Calculated properties

rigid-ion Morse (force field) gives ilmenite-type MgSiO3 (uniaxial strain ∥ [0001]: +1%) a wavenumber of the lowest-lying optical phonon at the Brillouin zone centre (negative if imaginary) of 189.1 cm⁻¹.
PET-OMat-S (machine-learned potential) gives orthorhombic CrB (uniaxial strain ∥ [010]: +1%) a wavenumber of the lowest-lying optical phonon at the Brillouin zone centre (negative if imaginary) of 279.6 cm⁻¹.
PET-OMat-S (machine-learned potential) predicts that trigonal Au5Ag3Sn8 (P-3m1) has a wavenumber of the lowest-lying optical phonon at the Brillouin zone centre (negative if imaginary) of 20.24 cm⁻¹.
MACE-MPA-0 (machine-learned potential) gives a two-dimensional crystal of MoTe2 a wavenumber of the lowest-lying optical phonon at the Brillouin zone centre (negative if imaginary) of 110.2 cm⁻¹.
MACE-MPA-0+D3(BJ) (machine-learned potential) gives monoclinic NbOI2 (C2) (uniaxial strain ∥ [001]: -2%) a wavenumber of the lowest-lying optical phonon at the Brillouin zone centre (negative if imaginary) of 45.45 cm⁻¹.
PBEsol predicts that Ruddlesden-Popper Sr2TiO4 (at p = 10 GPa) has a wavenumber of the lowest-lying optical phonon at the Brillouin zone centre (negative if imaginary) of 133.2 cm⁻¹.
PBE+D3(BJ) predicts that W3MoS8 (P-6m2) (+0.5% uniaxial strain along [1-100]) has a wavenumber of the lowest-lying optical phonon at the Brillouin zone centre (negative if imaginary) of 20.26 cm⁻¹.
PET-MAD-S 1.6 (machine-learned potential) gives orthorhombic ZrTiSiGe (Pmmm) a wavenumber of the lowest-lying optical phonon at the Brillouin zone centre (negative if imaginary) of -108.4 cm⁻¹.
r2SCAN predicts that orthorhombic GeSi3 (Imm2) has a wavenumber of the lowest-lying optical phonon at the Brillouin zone centre (negative if imaginary) of 80.47 cm⁻¹.
PBEsol gives hexagonal LaH2F (P6/mmm) (uniaxial strain ∥ [11-20]: -1%) a wavenumber of the lowest-lying optical phonon at the Brillouin zone centre (negative if imaginary) of 50.18 cm⁻¹ and an average high-frequency dielectric constant of 3.975.
MACE-MPA-0 (machine-learned potential) predicts that rhombohedral Pb2HfTiO6 (R3m) has a wavenumber of the lowest-lying optical phonon at the Brillouin zone centre (negative if imaginary) of -30.85 cm⁻¹.
PET-MAD-S 1.6 (machine-learned potential) gives rhombohedral Hf5CN4 (R-3m) a wavenumber of the lowest-lying optical phonon at the Brillouin zone centre (negative if imaginary) of 75.07 cm⁻¹.
PBEsol+D3(BJ) gives wurtzite InAs (P63mc) a wavenumber of the lowest-lying optical phonon at the Brillouin zone centre (negative if imaginary) of 36.71 cm⁻¹.
r2SCAN predicts that β-Ge3N4 (P63/m) (-3.6% (0001) biaxial strain) has a wavenumber of the lowest-lying optical phonon at the Brillouin zone centre (negative if imaginary) of 96.14 cm⁻¹ and an average high-frequency dielectric constant of 4.682.
MACE-MPA-0 (machine-learned potential) predicts that Ca3Li3SbPAs (P-6) has a wavenumber of the lowest-lying optical phonon at the Brillouin zone centre (negative if imaginary) of 107.6 cm⁻¹.
PBE predicts that cubic K2VAsO6 (Fm-3m) (at p = 9 GPa) has a wavenumber of the lowest-lying optical phonon at the Brillouin zone centre (negative if imaginary) of 70.01 cm⁻¹ and an extraordinary minus ordinary refractive index of 0.000.
PBEsol gives ScY2AlN4 (Cmmm) a wavenumber of the lowest-lying optical phonon at the Brillouin zone centre (negative if imaginary) of -214.1 cm⁻¹.
LDA gives rhombohedral CuCrS2 (R3m) (+3% (0001) biaxial strain) a wavenumber of the lowest-lying optical phonon at the Brillouin zone centre (negative if imaginary) of 81.84 cm⁻¹.
PET-OMAD-S (machine-learned potential) predicts that KMgAs (P4/nmm) (+1.5% biaxial strain in the (100) plane) has a wavenumber of the lowest-lying optical phonon at the Brillouin zone centre (negative if imaginary) of 94.24 cm⁻¹.
PBE predicts that In2AsP (P-4m2) (-1% uniaxial strain along [001]) has a wavenumber of the lowest-lying optical phonon at the Brillouin zone centre (negative if imaginary) of 56.79 cm⁻¹.
LDA gives tetragonal MgZnO2 (P-4m2) a wavenumber of the lowest-lying optical phonon at the Brillouin zone centre (negative if imaginary) of 185.1 cm⁻¹, an average high-frequency dielectric constant of 3.758 and a long-wavelength index of refraction (isotropic average) of 1.938.
PBE gives chalcopyrite MgSiN2 (I-42d) (uniaxial strain ∥ [110]: +3%) a wavenumber of the lowest-lying optical phonon at the Brillouin zone centre (negative if imaginary) of 264.7 cm⁻¹.
LDA predicts that trigonal Pb2In2Se5 (P-3m1) has a wavenumber of the lowest-lying optical phonon at the Brillouin zone centre (negative if imaginary) of 32.61 cm⁻¹.
PET-OMat-S (machine-learned potential) predicts that orthorhombic TaNbAsP (Imm2) has a wavenumber of the lowest-lying optical phonon at the Brillouin zone centre (negative if imaginary) of 134.4 cm⁻¹.
PET-OMat-S (machine-learned potential) gives calcite-type VBO3 a wavenumber of the lowest-lying optical phonon at the Brillouin zone centre (negative if imaginary) of 214.0 cm⁻¹.
PET-MAD-S 1.6 (machine-learned potential) gives LiBaBi (P-6m2) a wavenumber of the lowest-lying optical phonon at the Brillouin zone centre (negative if imaginary) of 69.30 cm⁻¹.
PET-MAD-S 1.6 (machine-learned potential) predicts that orthorhombic TiPtSi (Pnma) (same cell size and shape as ZrPtSi) has a wavenumber of the lowest-lying optical phonon at the Brillouin zone centre (negative if imaginary) of 55.40 cm⁻¹.
PBE predicts that cubic SnS2 (Fd-3m) (+1% (001) biaxial strain) has a wavenumber of the lowest-lying optical phonon at the Brillouin zone centre (negative if imaginary) of 59.42 cm⁻¹.
MACE-MPA-0 (machine-learned potential) gives Ag2In2SnSb (P-4m2) a wavenumber of the lowest-lying optical phonon at the Brillouin zone centre (negative if imaginary) of 21.76 cm⁻¹.
PET-MAD-S 1.6 (machine-learned potential) predicts that rhombohedral Al2NP (R3m) (uniaxial strain ∥ [1-100]: +1%) has a wavenumber of the lowest-lying optical phonon at the Brillouin zone centre (negative if imaginary) of 167.0 cm⁻¹.
MACE-MPA-0 (machine-learned potential) gives Sr2TaSnO6 (P4/mmm) a wavenumber of the lowest-lying optical phonon at the Brillouin zone centre (negative if imaginary) of 11.60 cm⁻¹.
PBE predicts that SnGe2Si3N8 (Pm) (+2.4% biaxial strain in the (010) plane, other dimensions held) has a wavenumber of the lowest-lying optical phonon at the Brillouin zone centre (negative if imaginary) of 93.25 cm⁻¹, an average high-frequency dielectric constant of 5.149 and a long-wavelength index of refraction (isotropic average) of 2.269.